r2SCAN+rVV10 gives C10H14DyN3O10 (P-1) a formation energy of -0.56 eV/atom.
DFT-r2SCAN gives Ce4AsS3 (I4/mmm) a formation energy of -2.21 eV/atom.